DFT results

We ran r2SCAN+rVV10 on the reaction O-H* + InCl3 → O-InCl2* + HCl (first ligand exchange) on α-cristobalite SiO2(101) surface with 4.9 single silanol groups/nm² (simulation cell of area 1.63 nm²) (remark: this method missed its lab check on barriers) and found that its E_act (adsorbed reactants → TS) is 0.66 eV, its relative energy of the TS (separated reactants = 0) is -0.66 eV, its reverse activation energy relative to the adsorbed products is 0.06 eV and its largest energy rise from any state to any later state along the reaction coordinate, including product desorption is 1.07 eV. When the etch step Cl2(g) → Cl (near the surface, with no covalent bond to it) + Cl (on a further Si), with none of the surface's bonds parted (the first reaction of Cl2 near the Si-Ge back bond of (*Ge)SiCl3; once the site has reacted with 2 Cl2; Ge in place of two of the site's Si neighbours) on (2×1)-reconstructed Si(100) carrying one Cl on every dimer atom (cell area 1.18 nm²) is calculated with rev-vdW-DF2//r2SCAN+rVV10 (remark: r2SCAN+rVV10 missed its lab check on barriers; a higher saddle may lie on the way; another bond may react more easily; includes the strain of a crowded layer), the E(TS) − E(adsorbed state) is 1.11 eV, the transition-state energy vs. reactants at infinite separation is 0.94 eV and the max_(i<j) (E_j − E_i) along the reaction path is 1.14 eV.